LDA predicts that a (100)-oriented Be₂RuNi₂Tm surface (Cmmm) (no spin) has a work function of 4.48 eV.